Simulation summary

crystal & symmetry & case & functional & S (300 K, doping 1e+18 cm⁻³) [μV/K] & S (300 K, doping 1e+19 cm⁻³) [μV/K] & S (300 K, doping 1e+20 cm⁻³) [μV/K] & S (300 K, doping 1e+21 cm⁻³) [μV/K] \\
\hline
Nb2SbO7F & Cmmm & electrons & r²SCAN + spin-orbit coupling & -370 & -184 & -90 & -70 \\